Simulation summary

## α-cristobalite SiO2(101) with 4.9 single silanols per nm², band of the O-H stretch of OH bonded to Hf (one mode per cell) at the reacting site after the step O-HfI3* + H2O → O-HfI2(OH)* + HI (earlier: HfI4 binds at O-H and loses I as HI), 1.6 nm² cell
DFT (PBEsol) results
remark: not checked against measurements; the product may have lower forms; rough, from few k-points
IR band intensity per simulation cell (sum over both field directions parallel to the surface): 71 km/mol

## amorphous InGaZnO4, Zn atom (bonded to 5 O; 2.42 Å from the defect) at an O vacancy (charge +2; the missing O was bonded to 1 In, 1 Ga and 2 Zn; nearest metals Zn at 2.2 Å, Zn at 2.4 Å, Ga at 2.5 Å, In at 2.6 Å and Ga at 3.5 Å)
r2SCAN meta-GGA results
remark: not checked against measurements; a learned potential made the glass; without the cell's charged background, about 0.2 eV higher per unit of positive charge; with the core hole its sign may differ
initial-state Zn 1s core-level shift (CLS) from the mean Zn binding energy in the defect-free film: 0.34 eV
initial-state contribution to the Zn 1s binding energy shift, referenced to the same atom with no defect present: 0.26 eV

## 4H-silicon carbide [P6_3mc], Si_C–O_i complex, at a hexagonal (h) C lattice site, total spin moment 1 μB in the -1 charge state and 0 μB in the -2 charge state
DD-r2SCAN + one-dimensional multiphonon theory with HSE06 coupling results
remark: one charge is never the lowest (negative U); such values missed their lab check badly, and real capture can be far faster
electron-capture cross section of the -1 charge state at 300 K, direct multiphonon process: 1.3e-16 cm²

## bare (100) surface of TiN, ordered monolayer of the alcohol C12H26O (R-OH → RO* + ½ H2, R = dodecyl), 4.48 molecules/nm², 2 per cell
optB88-vdW on rev-vdW-DF2 geometries results
remark: not checked against measurements
SAM formation energy per molecule vs the unfunctionalized surface and gas-phase precursor (negative if exothermic): -2.77 eV

## Cl loss from SiH2Cl2* to give SiH2Cl* and Cl* on the Si-terminated (112) facet of tetragonal-phase WSi2 already carrying 6.4 Br adatoms per nm², lateral cell area: 1.24 nm²
RPBE//rev-vdW-DF2 results
remark: not checked against measurements; the surface itself rearranges; an adsorbed state may be short-lived; the layer rearranges into a higher form than its reference, and a lower one may exist; the layer has a lower arrangement that the search missed
reaction energy E_rxn, non-interacting separate adsorbates: 1.15 eV

## phosphosilicate glass with one P to eight Si (modelled as Si32P4O74), reaction P-O + CH3OH → P-OCH3 + H-O of one molecule with one P-O bond, mean over 3 typical bonds
r2SCAN on r2SCAN+rVV10 geometries results
remark: the same calculation in r2SCAN+rVV10 missed its lab check on reaction energies; the glass is a bond-switching model; at some sites the search may have missed a lower form
energy of reaction from the separated gas molecule and glass, negative when energetically favored: 0.71 eV

## cluster of 6 Nb atoms on graphene, non-reacted adsorption configuration
r2SCAN+rVV10 results
remark: this method missed its lab check
energy of the heaped or upright form relative to the flat-lying form: -2.40 eV

## clean Mo(110), gain peak (mostly the wag of NH2 bonded to Mo and N) in the infrared difference spectrum (after less before, reacting groups only, field normal to the surface, 20 cm-1 line width) of the step N2H4 → NHNH2* + H* (N2H4 dissociates at a bond to H), A_cell = 1.1 nm²
r2SCAN+rVV10 results
remark: not checked against measurements; the product may have lower forms
IR band strength gained per cell, quoted for a single line with the same peak height: 22 km/mol

## amorphous Si44O66 cell representing SiOₓ at x = 1.5, reaction Si-O + HCl → Si-Cl + H-O of one molecule with one Si-O bond, avg. over 2 typical bond sites
r2SCAN+rVV10 results
remark: barely checked against measurements; the glass is a bond-switching model; probably about 0.2 eV too low, to judge by coupled cluster on molecules; at some sites the attacked bond doesn't fully break
transition-state energy relative to the gas-phase molecule and pristine glass: 1.38 eV
activation energy E_a from the lowest-energy pre-reaction state at the bond: 1.38 eV

## surface reaction H2O(ads) + F(ads) → HF(ads) + OH(ads) on Pt(111)
rev-vdW-DF2 results
remark: this method missed its lab check; a lower minimum lies just before the saddle; the saddle is mainly another motion than the bond's breaking; the top lies below the separated reactants or products
activation barrier from reactants adsorbed at infinite separation: -0.11 eV

## H–Si(100)(2×1) with one Si–H bond per dimer atom, band of the symmetric Si-O stretch of O bonded to C and Si (mixed with the skeletal bend at CH bonded to two C; the lower in wavenumber of 2 such; one mode per cell) at the reacting site after the step Si-H* + SiPh(OMe)3 → Si-SiPh(OMe)2* + MeOH, A_cell = 1.2 nm²
DFT (PBEsol) results
remark: the product may have lower forms
ν̃_harm: 672 1/cm

## (2×1) Si0.5Ge0.5(100) with one chlorine atom chemisorbed on each atom of the surface dimers, etch step (*Si)SiCl3 → *SiCl + SiCl2(g) (SiCl2 leaving; once the site has reacted with 2 Cl2), Si centre, initial d(Si–Cl) = 2.05, 2.05, 2.06 Å, d(Si–Si) = 2.46 Å, breaking the bonds initially 2.06 and 2.46 Å long, 1.22 nm² cell
HSE06-D3(BJ)//r2SCAN+rVV10 results
remark: r2SCAN+rVV10 missed its lab check on barriers; includes the strain of a crowded layer; one random arrangement of the alloy
ΔE‡: 0.81 eV
effective barrier (largest energy rise from an earlier to a later state along the pathway, including desorption): 1.18 eV

## H-covered GaN(0001) surface with (2×2) periodicity and N adatoms, reaction Zn(C2H5)2(g) + H* → ZnC2H5* + C2H6(g) (exchange with a surface group; the molecule's C atom bonds to the surface group's H atom, and the rest of the molecule stays on the surface) at a surface N adatom, lateral cell area of 1.05 nm²
r2SCAN+rVV10 results
remark: not checked against measurements; a lower path may exist
barrier height referenced to the adsorbed state: 1.46 eV
transition-state energy relative to the separated reactants: 0.74 eV
backward barrier from the adsorbed products: 2.00 eV
overall reaction barrier, maximum energy rise from any state to a subsequent state, including product desorption: 1.46 eV

## aqueous cleavage of the Si-Ge bond of Si(OH)-Ge at a corner of a ten-atom cage cut from silicon and capped with H, as on a (111) face, with Si elsewhere (a cluster model of SiGe) by OH⁻, with 3 extra water molecules treated explicitly, 1 mol L⁻¹ etchant, direct pathway involving no adduct
ωB97M-V/SMD//B3LYP-D4 results
remark: this method missed its lab check
electronic energy of the reactant complex relative to the isolated reactants: -84.4 kJ/mol
electronic energy of the first transition state relative to the separated reactants (Si-O forms, Si-Ge breaks and H transfer): -32.4 kJ/mol
E_el(INT, bond broken, new group on the center) − E_el(separated reactants): -89.8 kJ/mol
E_el(TS2, H transfer) − E_el(separated reactants): -47.8 kJ/mol
E_el(product complex) − E_el(separated reactants): -129.5 kJ/mol

## ZrSiO4 [I41/amd], Cd on Zr's site
HSE06 hybrid DFT results
remark: this charge state isn't settled
r_min(Cd–O), charge state q = +2: 2.05 Å
Cd off-site displacement, q = +2: 0.37 Å
r_min(Cd–O), charge state q = 0: 2.15 Å
Cd off-site displacement, q = 0: 0.24 Å
r_min(Cd–O), charge state q = -2: 2.23 Å
Cd off-site displacement, q = -2: 0.00 Å

## interfacial H in the Cu(111)/N-TaN(0001) coincidence interface (N-terminated TaN, WC structure type), one solute per 0.66 nm² of interface, lattice-matched at 4:3 surface cells with a 30° twist, mismatch strain of -0.6% and -0.6% taken up by TaN
DFT (PBEsol) results
remark: not checked against measurements; an idealized interface, with no sites tried inside the TaN
minimum segregation energy over all sites, relative to an interstitial site in bulk Cu (negative if bound): -0.42 eV

## interstitial C near the interface of nitrided SiO2 on the polar faces of 4H-SiC, 0.6 Å into the amorphous SiO2 from interface 2, the C face, (000-1), of 4H-SiC against nitrided SiO2, bonded to 2 C at charge +2, bonded to 1 C + 3 Si at charge -2
TASK results
remark: one site in one model; one charge is only metastable; includes a wider rearrangement of the stack; the defect moves or rebonds away from this site; not converged with the cell's size; its depth differs with its charge; the same calculation in HSE06 missed its lab check
thermodynamic transition level ε(+2/+1) relative to the 4H-SiC valence band maximum: -1.84 eV

## gaseous MgCp(OSiMe3)⁺, doublet, rearranged, cation of: (cyclopentadienyl)(trimethylsiloxo)magnesium
ωB97X-D3(BJ) results
vibrational zero-point energy: 5.372 eV

## (0001)-oriented α-Al2O3 with its surface hydroxylated to 15.3 bridging OH per nm², Si atom (in a molecule with no bond to the surface; bonded to N and 3 C) of intact adsorbed SiMe3(NEt2), coverage = 0.73/nm2
r2SCAN ΔSCF on r2SCAN+rVV10 geometries results
remark: its lab check passed, but had no case like this
Si 2p3/2 binding energy (referenced to the vacuum level of the adsorbate-free surface, calibrated to one measured line): 105.15 eV

## thermal ALD of HfSi on Si-terminated HfSi(210) (axes b < c < a) from HfCpCl3, then SiH3CH3, doses: 10 Pa for 2 s then 100 Pa for 10 s, with 5 s purges
a mean-field microkinetic model on optB88-vdW//rev-vdW-DF2 (worse than guessing on published processes) results
remark: this model missed its lab check; the model has no sink for the precursor's carbon, so any that stays limits growth; no growth of HfSi, with solid SiC favoured; that may be false, as this functional puts deposition too far uphill
net GPC (Hf, 400 °C): 0.00 atoms/nm²
net GPC (Si, 400 °C): 0.00 atoms/nm²

## In-Ga-Zn oxide (amorphous, 4:1:1 metal atomic ratio), O atom (bonded to 3 In and 1 Zn at 1.97 to 2.31 Å), quenched structure 5, no defects
LAK on r2SCAN geometries results
remark: such values missed their lab check; a learned potential made the glass
oxygen-17 quadrupolar coupling C_Q: -0.87 MHz

## bare Ge(001)-2×1 surface, reaction SiH2I2(g) → SiH2I* + I* (dissociative adsorption; the two halves go to facing atoms of two dimer rows) at whichever two nearby dimer atoms give the lowest path (bare Ge and bare Ge), lateral cell area of 2.56 nm²
r2SCAN+rVV10 results
remark: not checked against measurements
binding energy before reaction (negative if bound): -0.75 eV
energy change on going from the separated reactants to the product: -2.02 eV
reaction energy ΔE, separated reactants → product, at the most favorable site found: -2.33 eV

## wurtzite AlN [P63mc], Ca on Al's site next to Hf on Al's site, charge +1, spin 1/2, about C1 symmetry, nucleus: Hf with 4 N at 1.98 to 2.05 Å, part of the defect, 4.74 Å from the atom with the most spin
PBEsol on HSE06 geometries results
net unpaired spin inside the atomic Voronoi polyhedron: 0.000 electrons

## Al(N(CH3)2)3Cl* → Al(N(CH3)2)3* + Cl* on the Al-terminated Ni2Al3(10-11) surface
r2SCAN+rVV10//rev-vdW-DF2 results
remark: the same calculation in rev-vdW-DF2 missed its lab check
E_TS − E_IS, with the adsorbed reactant as initial state: 0.90 eV

## the reaction Pt(PF3)* → Pt* + PF3* on Si-terminated PtSi(011) (axes b < a < c) precovered with 10.1 Si per nm², 1.58 nm² cell
harmonic transition-state theory on optB88-vdW//rev-vdW-DF2 results
remark: the same calculation in rev-vdW-DF2 missed its lab check on clean surfaces' barriers; the surface itself rearranges; the saddle has no imaginary mode on a rigid slab
base-10 logarithm of the per-site reverse rate constant in s⁻¹ at 300 °C and unit coverages: 7.4

## bcc W Σ13 (510)[001] symmetric tilt grain boundary containing Si, W substitutional site, 1.3 Å off the boundary plane, 1 solute/0.77 nm²
r2SCAN meta-GGA results
remark: this method missed its lab check
energy of the segregated solute minus that of the solute on a substitutional site in bulk W: -1.52 eV

## MgZnO2 [Pmc2_1], Ru_i center, ordered phase of the alloy
r2SCAN meta-GGA results
remark: the spin is unsure; a lower state may be missing
Ru local moment for q = +3 (PAW sphere): 0.81 Bohr magnetons
Ru local moment for q = +1 (PAW sphere): 2.28 Bohr magnetons
Ru local moment for q = 0 (PAW sphere): 1.67 Bohr magnetons

## the gas-phase dissociation TeMePh⁻ (in loosely held pieces) → TePh⁻ + CH3
ωB97M-V//ωB97X-D3(BJ) results
remark: not checked against measurements; the ion is at best metastable
D(0 K): 0.08 eV

## monoclinic zirconium dioxide [P2_1/c], Ti_Zr center, net magnetization 1 μB (q = -1), 2 μB (q = -2)
DD-r2SCAN + one-dimensional multiphonon theory with HSE06 coupling results
remark: from an extrapolated curve; such values missed their lab check badly, and real capture can be far faster
electron-capture cross section of the -1 charge state at 300 K, direct multiphonon process: 2.5e-16 cm²

## neutral aqueous hydrolysis of TaO(OH)2–OTaO(OH)2 (a cluster mimicking Ta2O5) at the Ta–O bond, hydrolysis in pure H₂O, 4 explicit waters in addition to the reactants
LC-ωPBE-D3(BJ)/SMD//B3LYP-D4 results
remark: this method missed its lab check; the change with temperature is unreliable; the metal has fewer neighbors than in many solids, so may react far more easily than its film; the metal may hold too few waters; ωB97M-V's barriers on metals are below measured ones; forms with a further bridge, which can be much lower, were left out
log10 of the reaction rate per bond in 1/s from the Eyring equation for pure water at 80 °C: 3.0
log10 of the reaction rate per bond in 1/s from the Eyring equation for pure water at 160 °C: 4.7

## MoP [P-6m2], WC-type structure, in shear on (0001) along [1-100], other stresses relaxed
r2SCAN meta-GGA results
elastic strain energy per atom at a shear strain of 1.4%: 1.5 meV per atom
elastic strain energy per atom at a shear strain of 3.5%: 9.6 meV per atom
elastic strain energy per atom at a shear strain of 7%: 37.9 meV per atom
elastic strain energy per atom at a shear strain of 10.5%: 82.9 meV per atom
elastic strain energy per atom at a shear strain of 14%: 141.3 meV per atom
elastic strain energy per atom at a shear strain of 17.5%: 206.9 meV per atom

## pentatitanium trisilicide [P6_3/mcm], C_i center, lowest-energy site, C coordinated by 6 Ti, relative to C in diamond
r2SCAN+rVV10 on rescaled r2SCAN geometries results
remark: not checked against measurements
solution energy without ZPE correction: -2.06 eV